Computed values

ClF$_{3}$/Si(100)-(2×1)-Cl (one Cl bonded to each dimer atom), coverage 0.85 per nm², reacted: split into Cl (on Si) and 3 × F (on Si), 3 Cl-F bonds opened by r²SCAN+rVV10 (remark: not checked against measurements; other products may be lower) → reactive chemisorption energy, gas-phase reference (negative = exothermic) -10.55 eV
C2H2 adsorbed on Ru(0001), with a full layer of H in fcc hollows, coverage 0.99 per nm², reacted: C2H3 (with H from the surface, on Ru) by vdW-DF2 (remark: not checked against measurements; other products may be lower) → reactive chemisorption energy, gas-phase reference (negative = exothermic) -1.12 eV
HBr adsorbed on hydroxylated monoclinic HfO$_{2}$($\bar{1}$11) with 2.3 × 10¹⁴ terminal and 2.3 × 10¹⁴ bridging OH per cm², coverage 0.76 per nm², reacted: split into Br (on Hf) and H (on O), 1 Br-H bond opened by RPBE-D3//r²SCAN+rVV10 (remark: not checked against measurements; other products may be lower) → reactive chemisorption energy, gas-phase reference (negative = exothermic) -1.63 eV
GaMe3 adsorbed on Ge(100)-(2×1), with one Cl on each dimer atom, coverage 0.78 per nm², reacted: split into GaC2H6Cl (with Cl from the surface, unbound) and CH3 (on Ge), 1 Ga-C bond opened by RPBE-D3//r²SCAN+rVV10 (remark: not checked against measurements; other products may be lower) → reactive chemisorption energy, gas-phase reference (negative = exothermic) -1.09 eV
InMe2(OiPr) adsorbed on α-cristobalite SiO2(101) with 4.9 single silanols per nm², coverage 0.61 per nm², reacted: InC5H14O (with H from the surface, on O) by RPBE-D3//r²SCAN+rVV10 (remark: the same calculation in r2SCAN+rVV10 missed its lab check; counts from the monomer, though the vapour can be largely dimers; other products may be lower) → reactive chemisorption energy, gas-phase reference (negative = exothermic) -1.66 eV
TiCl$_{4}$ on clean Si$_{0.5}$Ge$_{0.5}$(100), p(2×2) reconstruction with asymmetric (buckled) dimers, coverage 0.82 per nm², reacted: split into TiCl3 (on Ge and Si) and Cl (on Si), 1 Ti-Cl bond opened by RPBE-D3//r²SCAN+rVV10 (remark: the same calculation in r2SCAN+rVV10 missed its lab check; one random arrangement of the alloy; other products may be lower) → reactive chemisorption energy, gas-phase reference (negative = exothermic) -1.65 eV
atomic N on OH-terminated amorphous Al$_{2}$O$_{3}$ (7.2 OH nm⁻²), coverage 0.90 per nm², reacted: NH (with H from the surface, on O) by RPBE-D3//r²SCAN+rVV10 (remark: not checked against measurements; one small patch, and a learned potential made the glass; the surface is metastable, as it has a lower form; other products may be lower) → reactive chemisorption energy, gas-phase reference (negative = exothermic) -2.42 eV
CH$_{2}$ adsorbed on TiN(111) with a full monolayer of NH at the next N lattice sites, coverage 1.08 per nm², reacted: CH3 (with H from the surface, on N) by rev-vdW-DF2 (remark: not checked against measurements; an idealized termination; other products may be lower) → reactive chemisorption energy, gas-phase reference (negative = exothermic) -4.45 eV
MoCl$_{5}$/bixbyite-Y$_{2}$O$_{3}$(111) (clean surface), coverage 0.52 per nm², reacted: split into MoCl4 (on O and Y) and Cl (on Y), 1 Mo-Cl bond opened by HSE06-D3//r²SCAN+rVV10 (remark: not checked against measurements; other products may be lower) → reactive chemisorption energy, gas-phase reference (negative = exothermic) -4.96 eV
SiCl$_{4}$ on the bare InAs(110) surface, coverage 0.64 per nm², reacted: split into SiCl3 (on As) and Cl (on In), 1 Si-Cl bond opened by rev-vdW-DF2//r²SCAN+rVV10 (remark: the same calculation in r2SCAN+rVV10 missed its lab check; other products may be lower) → reactive chemisorption energy, gas-phase reference (negative = exothermic) -1.06 eV
SiBr4 adsorbed on bare Ir(111), coverage 0.98 per nm², reacted: split into SiBr2 (on Ir) and 2 × Br (on Ir), 2 Br-Si bonds opened by vdW-DF2 (remark: the same calculation in r2SCAN+rVV10 missed its lab check; other products may be lower) → reactive chemisorption energy, gas-phase reference (negative = exothermic) -1.86 eV
GaMe3 adsorbed on hydroxylated wurtzite ZnO(0001), with 5.6 bridging OH per nm², coverage 0.92 per nm², reacted: split into GaC2H6 (on O) and CH3 (on Zn), 1 Ga-C bond opened by RPBE-D3//r²SCAN+rVV10 (remark: not checked against measurements; the slab has an unscreened polarization field; other products may be lower) → reactive chemisorption energy, gas-phase reference (negative = exothermic) -2.17 eV